Computed values

Compound, System, Functional, Remark, Result
Pca2₁ Hf0.25Zr0.75O2 with an uncompensated oxygen-vacancy concentration of 6.25% of the O sublattice, "σ = 0, Zr24Hf8O60 SQS (one configuration), homogeneous P reversal through P4_2/nmc", LDA, not checked against measurements; an electronic state is unsure, "energy of the polarization-reversed state with respect to the starting state, for a fixed dopant arrangement 10.6 meV per formula unit"
polar orthorhombic (Pca21) HfO2 with Gd on 6.25% of the cation sites and Nb on 6.25% of the cation sites, "stress-free, one quasi-random Hf28Gd2Nb2O64 cell, uniform polarization reversal with the polar and spacer layers swapping roles", r2SCAN, not checked against measurements, "energy of the polarization-reversed state with respect to the starting state, for a fixed dopant arrangement -1.8 meV per formula unit; spontaneous polarization Ps (half the switched charge along c) 51.5 μC/cm²"
polar o-Hf0.5Zr0.5O2 co-doped with cation-site Ga (6.25%) and anion-site F (3.12%), "σ = 0, one Hf15Zr15Ga2O62F2 SQS supercell, coherent polarization reversal with polar/spacer layer exchange", r2SCAN, not checked against measurements, "energy of the polarization-reversed state with respect to the starting state, for a fixed dopant arrangement 34.2 meV per formula unit; spontaneous polarization Ps (half the switched charge along c) 44.2 μC/cm²"
wurtzite AlN with Ca on 8.33% of the cation sites and Si on 8.33% of the cation sites, "(0001) film at -3% biaxial strain, one quasi-random Al40Ca4Si4N48 cell, uniform polarization reversal through the layered hexagonal structure", PBEsol, not checked against measurements, "energy of the polarization-reversed state with respect to the starting state, for a fixed dopant arrangement 0.8 meV per formula unit; spontaneous polarization Ps (half the switched charge along c) 146.4 μC/cm²"